Task: estimate the PBE result for Pb2AlNbO6 (P4/mmm).
Answer: unit-cell edge length a 3.984 Å and c 7.891 Å

Measurements on GaP (F-43m) find a Poisson's ratio of 0.307 (zincblende), a longitudinal speed of sound of 6.3 km/s, a transverse speed of sound of 3.75 km/s and a Debye temperature of 456 K (zincblende).
Task: estimate the GFN1-xTB (tight binding) result for gallium monophosphide (GaP).
Answer: Poisson's ratio (Hill) 0.273, vL (polycrystal) 5.655 km s⁻¹, aggregate shear-wave velocity VS 3.159 km s⁻¹ and elastic Debye temperature θD 370.6 K

Q: What does PBEsol give for Hf2Zr2TiN5 (Immm)?
A: The unit-cell edge length a is 3.162 Å, the lattice constant b is 4.477 Å, the c is 15.82 Å, the mass density is 9.749 g cm⁻³, the average nearest-neighbor distance ⟨dNN⟩ is 2.219 Å and the mean bond length at the Zr site for 6-fold coordination is 2.244 Å.

Q: What does PET-OMAD-S (machine-learned potential) give for In2PAs (Pmn21)?
A: The elastic Debye temperature θD is 253.8 K.

Experiment gives undoped Si3N4 (amorphous) a band gap of 5.0 eV (298 K).
Q: What does PBE give for Ce substituting for Si in β-Si3N4 (P63/m) (1 in 12)?
A: The calculated maximum gap around the Fermi energy is 1.129 eV and the calculated HOMO-LUMO gap is 1.129 eV.

Task: estimate the PBE result for a nanosheet of Bi2Te3-type indium sesquitelluride (3-layer-thick film) (remark: doubtful).
Answer: density of states N(E) averaged over approximately EF ± 0.2 eV 0.307 states/eV per atom

Q: What does PBE+D3(BJ) give for a nanosheet of ZrSeTe (P-3m1) (3-layer-thick film) (remark: doubtful)?
A: The work function Φ is 4.89 eV.

Task: estimate the PBEsol result for a (100) film of BaMgGe (about 12 Å thick).
Answer: unit-cell edge length a 4.633 Å, lattice constant b 7.812 Å, average nearest-neighbor distance ⟨dNN⟩ 2.959 Å and thickness t measured between outermost atomic centres 9.432 Å